Computed values

C3NbTaW (P-6, hexagonal) by PET-OMat-S (machine-learned potential) -> volume 11.9 Å³ per atom
ordered InP0.5As0.5 (P-4m2, tetragonal), (001)-plane biaxial strain: +1.2% by PBEsol -> strain normal to the (001) plane -1.317 %